Calculated properties

- C₃Ge (#115): DFT-PBE lattice parameter a 2.861 Å, lattice constant c 4.254 Å, density 5.180 g/cm3, avg. NN distance rNN 1.729 Å, average bond length from Ge to its 4 closest atoms 1.914 Å
- MoTaW (#42): DFT (LDA) lattice parameter a 3.162 Å, lattice parameter b 4.510 Å, lattice constant c 13.36 Å, density 16.06 g/cm3, avg. NN distance rNN 2.702 Å, average bond length from Ta to its 8 closest atoms 2.756 Å
- GeBi2SeTe3, sheet, two layers, parallel, Se over Bi: rVV10 lattice parameter a 4.324 Å, avg. NN distance rNN 3.017 Å, out-of-plane distance between the outermost atoms 25.79 Å, vertical separation of the two layer centers 14.42 Å
- platinum(IV) selenide, 2D sheet, two layers, parallel, Se over a deeper Se: PBE+D3(BJ) lattice parameter a 3.731 Å, avg. NN distance rNN 2.518 Å, out-of-plane distance between the outermost atoms 7.614 Å, vertical separation of the two layer centers 4.985 Å
- copper: DFT-PBE lattice parameter a 3.635 Å, density 8.791 g/cm3, avg. NN distance rNN 2.570 Å, average bond length from Cu to its 12 closest atoms 2.570 Å; vs measured: a = 3.61 Å (fcc, 298 K), density = 8890 kg/m³ (fcc)
- zirconium(IV) sulfide, 2D sheet, two layers, turned 180°, S over Zr: PBE+D3(BJ) lattice parameter a 3.638 Å, avg. NN distance rNN 2.557 Å, out-of-plane distance between the outermost atoms 8.735 Å, vertical separation of the two layer centers 5.817 Å
- TiNbSi2 (Immm): DFT-PBE lattice parameter a 3.573 Å, lattice parameter b 4.542 Å, lattice constant c 7.538 Å, density 5.346 g/cm3, avg. NN distance rNN 2.585 Å, average bond length from Ti to its 12 closest atoms 2.812 Å
- BiSbTe₃, 2D sheet, two layers, turned 180°, Te over a deeper Te: PBE+D3(BJ) lattice parameter a 4.289 Å, avg. NN distance rNN 3.053 Å, out-of-plane distance between the outermost atoms 17.78 Å, vertical separation of the two layer centers 10.27 Å